{"compound": "tetragonal TiCoPtAl", "space_group": "#119", "method": "r2SCAN", "ΔHf [eV atom⁻¹]": -0.78}
{"compound": "Ir4S3OCl4", "space_group": "P3m1", "method": "LDA", "remark": "doubtful: it includes the strain energy of another functional's geometry", "ΔHf [eV atom⁻¹]": -0.48}
{"compound": "tetragonal Y₂TiRh₃", "space_group": "#123", "method": "PET-OMat-S (machine-learned potential)", "ΔHf [eV atom⁻¹]": -0.77}
{"compound": "CuSn3O4", "space_group": "Pmm2", "method": "HSE06", "remark": "doubtful: it includes the strain energy of another functional's geometry", "ΔHf [eV atom⁻¹]": -0.96}